Calculations on InYSi2O7 in C2 with DFT-PBE yield an electron effective mass of 0.47 m0.
With PBEsol+U, we obtain for GaInCu2O4 in P-3m1 (+2.4% uniaxial strain parallel to [1-100]) a strain energy E_s of 2.868 meV/atom and an applied uniaxial stress (σ > 0 for tension) of 3.052 GPa.
Calculations on WHfO5 in Pmn2_1 with RPBE yield a volume per atom of 14.9 Å^3/atom.
With PET-OMat-S (machine-learned potential), we obtain for Sr2SbCl in P3m1 (on the lattice of Ca2SbCl) a lowest q = 0 optical phonon frequency ν_opt (minus sign if imaginary) of 87.54 cm-1.
Calculations on InScN2 in P-4m2 with PET-OMat-S+D3(BJ) (machine-learned potential) yield a lowest q = 0 optical phonon frequency ν_opt (minus sign if imaginary) of 155.0 cm-1.
With PET-OMAD-S (machine-learned potential), we obtain for ZnAuH2 in P4/mmm (remark: doubtful: it relaxed to a cell whose proportions differ from the given one's by over 8%) a volume per atom of 11.7 Å^3/atom.
With DFT-PBEsol, we obtain for a two-dimensional crystal of Ge2PBr (both in-plane lattice constants changed by -1%) an E_vac − E_VBM of 5.27 eV.
Calculations on VTa2C3 in Immm ((100)-plane biaxial strain: +2.4%, cell clamped out of plane) with DFT-PBEsol yield a near-Fermi-level density of states (DOS, window half-width ≈ 0.2 eV) of 0.456 states/eV per atom, a strain energy E_s of 26.74 meV/atom and an avg. in-plane stress (+ = tension) of 17.18 GPa.